Computed values

Mo6 Nb1 Ta5 in Immm, sheared by +5.4% between the [001] and [010] axes by SevenNet-0 (machine-learned potential) => elastic strain energy 6.105 meV per atom, shearing stress (τ) 2.247 GPa
Nb2Pd4InGa in Pmmm, +2.25% shear strain between [001] and [100] by SevenNet-l3i5 (machine-learned potential) => elastic strain energy 1.010 meV per atom, shearing stress (τ) 0.857 GPa
high-temperature hexagonal BaAl2O4, uniaxially strained by +1.2% along [0001] by PBEsol => elastic strain energy 1.171 meV per atom, tension-positive uniaxial stress 2.284 GPa
Ga2 Ir3 Sr1 in P6/mmm, sheared by +3.38% between the [1-100] and [11-20] axes by r²SCAN => elastic strain energy 5.348 meV per atom, shearing stress (τ) 2.816 GPa
AgCuHgGeS4 in I-4, -3% uniaxial strain along [100], other dimensions held by PBEsol => elastic strain energy 5.903 meV per atom, tension-positive uniaxial stress -2.894 GPa
ordered Hf0.5Zr0.5Pt6In in I4/mmm, (110)-plane biaxial strain: +4.5% by PET-MAD-S 1.6 (machine-learned potential) => elastic strain energy 45.74 meV per atom, average in-plane stress (tensile positive) 9.605 GPa
Cu1 In1 Te2 in Pmn2_1, (001)-plane biaxial strain: +1.5% by PET-OMAD-S (machine-learned potential) => elastic strain energy 1.620 meV per atom, average in-plane stress (tensile positive) 0.596 GPa
Ge1 La4 Mg3 in P4/mmm, (110)-plane biaxial strain: +0.5% by PET-OMAD-S (machine-learned potential) => elastic strain energy 0.332 meV per atom, average in-plane stress (tensile positive) 0.352 GPa
Bi2TeO6 in Cmce, +2% uniaxial strain along [010], other dimensions held by r²SCAN => elastic strain energy 1.927 meV per atom, tension-positive uniaxial stress 2.847 GPa
In2 O7 Ti2 in C2/m, (001)-plane biaxial strain: -2% by r²SCAN => elastic strain energy 8.006 meV per atom, average in-plane stress (tensile positive) -4.504 GPa
Ga4 In3 P3 Sb4 in R3m, uniaxially strained by +2.25% along [0001] by PET-MAD-S 1.6 (machine-learned potential) => elastic strain energy 4.189 meV per atom, tension-positive uniaxial stress 2.151 GPa
Al4 Cu1 Ni1 Rh6 in I4/mmm, biaxially strained by +2.4% in the (001) plane, cell otherwise fixed by PET-OMat-S (machine-learned potential) => elastic strain energy 19.37 meV per atom, average in-plane stress (tensile positive) 9.186 GPa
Bi1 In2 S4 in Imma, uniaxially strained by +1.5% along [010] by r²SCAN => elastic strain energy 0.595 meV per atom, tension-positive uniaxial stress 0.360 GPa
Co1 Fe1 Ni10 Pd4 in C2/m, uniaxially strained by +1% along [010] by PET-OMat-S (machine-learned potential) => elastic strain energy 0.706 meV per atom, tension-positive uniaxial stress 1.864 GPa
C1 Mo3 N3 Nb1 in P3m1, biaxially strained by +2.4% in the (0001) plane, cell otherwise fixed by SevenNet-0 (machine-learned potential) => elastic strain energy 24.12 meV per atom, average in-plane stress (tensile positive) 14.14 GPa
Pd3In7 in Im-3m, +2.4% uniaxial strain along [001], other dimensions held by MACE-MPA-0 (machine-learned potential) => elastic strain energy 4.417 meV per atom, tension-positive uniaxial stress 2.568 GPa
Al1 As4 Ga5 Sb2 in P3m1, (0001)-plane biaxial strain: +1.2% by r²SCAN => elastic strain energy 3.078 meV per atom, average in-plane stress (tensile positive) 1.733 GPa
Pb2ZrTiO6 in Pmm2, +1.5% biaxial strain in the (001) plane by PBEsol => elastic strain energy 3.541 meV per atom, average in-plane stress (tensile positive) 3.003 GPa
Al1 As1 In2 P2 in P3m1, (0001)-plane biaxial strain: +0.8% by PET-OMAD-S (machine-learned potential) => elastic strain energy 1.295 meV per atom, average in-plane stress (tensile positive) 1.044 GPa
Sc4Te3Se in Cmmm, -1.2% uniaxial strain along [100] by PET-MAD-S 1.6 (machine-learned potential) => elastic strain energy 0.779 meV per atom, tension-positive uniaxial stress -0.861 GPa
WTi2S2Se4 in P3m1, -2% biaxial strain in the (0001) plane by rev-vdW-DF2 => elastic strain energy 10.30 meV per atom, average in-plane stress (tensile positive) -3.672 GPa
rammelsbergite (NiAs2), (001)-plane biaxial strain: +0.75% by PET-OMat-S (machine-learned potential) => elastic strain energy 0.906 meV per atom, average in-plane stress (tensile positive) 1.139 GPa
CuAu-ordered GaP0.5As0.5, (001)-plane biaxial strain: +1% by PBEsol => elastic strain energy 1.554 meV per atom, average in-plane stress (tensile positive) 1.237 GPa
Ca2 In1 La1 S4 in P2/m, (001)-plane biaxial strain: +1.2% by PBEsol => elastic strain energy 1.437 meV per atom, average in-plane stress (tensile positive) 0.814 GPa
Ag2 S3 Se1 Sn1 Sr1 in P1, uniaxially strained by +1.5% along [010] by r²SCAN => elastic strain energy 0.493 meV per atom, tension-positive uniaxial stress 0.459 GPa
Br3 Cs1 Mn1 in P6_3/mmc, (0001)-plane biaxial strain: +1% by PET-OMat-S (machine-learned potential) (remark: not the ground state) => elastic strain energy 0.520 meV per atom, average in-plane stress (tensile positive) 0.232 GPa
ordered Hf0.5Zr0.5Mo2O8 in Pm, biaxially strained by +1.6% in the (001) plane, cell otherwise fixed by PET-OMAD-S (machine-learned potential) => elastic strain energy 3.587 meV per atom, average in-plane stress (tensile positive) 1.823 GPa
C1 La2 N1 Ni4 Sb2 in C2/m, uniaxially strained by +0.75% along [010] by PET-OMAD-S (machine-learned potential) => elastic strain energy 0.417 meV per atom, tension-positive uniaxial stress 1.107 GPa
Ga2Si2O7 in C2/m, -3.6% uniaxial strain along [001], other dimensions held by PET-OMat-S (machine-learned potential) => elastic strain energy 13.37 meV per atom, tension-positive uniaxial stress -11.28 GPa
Ba1 Co2 Si1 in P6_3/mmc, biaxially strained by -3.6% in the (0001) plane, cell otherwise fixed by LDA (remark: doubtful) => elastic strain energy 42.28 meV per atom, average in-plane stress (tensile positive) -11.30 GPa
Nb3Au in Pm-3n, +3% biaxial strain in the (111) plane by MACE-MPA-0 (machine-learned potential) => elastic strain energy 21.34 meV per atom, average in-plane stress (tensile positive) 6.244 GPa
O4 Ti1 W1 in I4_1md, (001)-plane biaxial strain: +1.6% by PBEsol => elastic strain energy 6.500 meV per atom, average in-plane stress (tensile positive) 6.072 GPa